Computed values

* CaCeN₂ (R-3m): DFT (r2SCAN) E_form -1.52 eV atom⁻¹